TlCuHfS3 (space group Cmcm), Br-on-S substitution (Br_S) (3-fold site), 1 in 18
functional: PET-OMat-S (machine-learned potential)
substitution energy: 0.25 eV

Sc5Si3 (space group P6_3/mcm), In-on-Sc substitution (In_Sc) (8-fold site), 1 in 30
functional: HSE06 hybrid DFT
substitution energy: 1.88 eV

Hf3Te2 (space group I4/mmm), Fe-on-Hf substitution (Fe_Hf) (13-fold site), 1 in 15
functional: DFT-LDA
remark: doubtful: it includes the strain energy of another functional's geometry
substitution energy: 1.90 eV

thoreaulite (Ta2SnO6), Pb-on-Sn substitution (Pb_Sn), 1 in 4
functional: r2SCAN-L
remark: doubtful: it includes the strain energy of another functional's geometry
substitution energy: -0.29 eV

Ni2PO5 (space group Fddd), As substituting for P, 1 in 4
functional: DFT (PBEsol)
remark: doubtful
substitution energy: 4.02 eV

TaNb2Al (space group P4/mmm), Mo substituting for Ta, 1 in 8
functional: HSE06 hybrid DFT
substitution energy: 0.06 eV

GeSi3 (space group P3m1), Al-on-Si substitution (Al_Si) (site 3 of 6), 1 in 24
functional: r2SCAN meta-GGA
substitution energy: 0.78 eV

Ti10Sn7 (space group P-31m), Zr-on-Ti substitution (Zr_Ti) (14-fold site), 1 in 20
functional: r2SCAN+SOC
substitution energy: -0.14 eV

Cu3AsS4 (space group Pmn21), N substituting for S (site 2 of 3), 1 in 16
functional: r2SCAN meta-GGA
substitution energy: 1.90 eV

triclinic CaGe2O5, H-on-O substitution (H_O) (site 1 of 5), 1 in 20
functional: GAM
remark: doubtful: it includes the strain energy of another functional's geometry
substitution energy: 3.65 eV

In5AlN2As4 (space group P3m1), Si substituting for As (site 1 of 4), 1 in 12
functional: DFT (PBEsol)
substitution energy: 1.16 eV

Ga3AlP4 (space group C222_1), In-on-Ga substitution (In_Ga) (site 1 of 2), 1 in 12
functional: DFT (PBEsol)
substitution energy: 0.51 eV

Ba2NiOsO6 (space group Fm-3m), La substituting for Ba, 1 in 8
functional: r2SCAN meta-GGA
remark: doubtful
substitution energy: -2.26 eV

NaLi2AsO4 (space group Pmn2_1), Cl-on-O substitution (Cl_O) (site 2 of 3), 1 in 16
functional: DFT (PBEsol)
substitution energy: 2.84 eV

Fe5Si3 (space group P63/mcm), Pt substituting for Fe (15-fold site), 1 in 20
functional: r2SCAN meta-GGA
substitution energy: -0.88 eV

Ba2Mg3Si4 (space group P-1), Sr substituting for Ba (14-fold site), 1 in 8
functional: r2SCAN meta-GGA
substitution energy: 0.16 eV